[PBEsol] TiNi₂Si₃ (titanium nickel silicide) (R3m), at 3 GPa: volume = 13.3 Å³ per atom
[rVV10] C10H10Br2N2Pd (C2/m), -3% biaxial strain in the (100) plane (remark: doubtful): electron band mass = 1.91 mₑ
[MS-PBEl] VIr₂Co intermetallic (Pmmn) (remark: doubtful: it includes the strain energy of another functional's geometry): enthalpy of formation = -0.41 eV atom⁻¹
[r2SCAN-L] Ba₂TiTaO₆ (barium titanium tantalum oxide) (Fm3̄m), at 1.5 GPa: volume = 13.2 Å³ per atom